{"formula": "Mo(NMe2)4 adsorbed on TiN(111), with a full layer of O in the places of the next N", "case": "coverage 1.08 per nm², intact", "xc": "r2SCAN+rVV10", "remark": "an idealized termination; a bond of the surface opens", "min. d(N–Ti), adsorbate N to surface Ti [Å]": 2.05, "largest change in molybdenum-nitrogen bond length on adsorption [Å]": 0.201, "largest change in carbon-nitrogen bond length on adsorption [Å]": 0.027}
{"formula": "thermal ALD of NiSi2 on Si-terminated NiSi2(111) from NiCp2, then SiH3Cl", "case": "doses: 10 Pa for 2 s then 100 Pa for 10 s, with 5 s purges", "xc": "a mean-field microkinetic model on optB88-vdW//rev-vdW-DF2 (worse than guessing on published processes)", "remark": "this model missed its lab check; growth from the precursor alone may be false; the model has no sink for the precursor's carbon, so any that stays limits growth; some by-products' volatility is assumed; saturation is unsure, as dense layers rebuild the surface; a dose's limit may be the assumed depth at some temperatures", "bottom of the ALD process temperature window, scan of 50–400 °C [°C]": 275}
{"formula": "α-cristobalite SiO2(101) with 4.9 single silanols per nm²", "case": "reaction O-H* + SiMe3(OMe) + NH3 → O-SiMe3* + MeOH + NH3 (first ligand exchange), 1.63 nm² cell", "xc": "rev-vdW-DF2//r2SCAN+rVV10", "remark": "not checked against measurements", "co-adsorption energy of both molecules before reaction, negative if bound [eV]": -1.46, "reaction energy with both reactants and products at infinite separation [eV]": -0.29, "energy of reaction from isolated reactants to isolated products, at the best site identified [eV]": -0.42, "reaction energy to the adsorbed product state, referenced to the separated reactants, before desorption [eV]": -1.30, "total desorption energy for the two gaseous byproducts [eV]": 1.01}
{"formula": "Ni in place of one Al atom 2.5 Å below the Al/Sc-terminated Al3Sc(111) surface", "xc": "r2SCAN+rVV10 on rescaled rev-vdW-DF2 geometries", "remark": "the same calculation in rev-vdW-DF2 missed its lab check on pure metals", "E_sub (Ni replacing Al, vs. solid Al and FM solid Ni) [eV]": 0.34, "energy of segregation from the corresponding site 4.9 Å deep to this site (negative if favorable) [eV]": 0.19}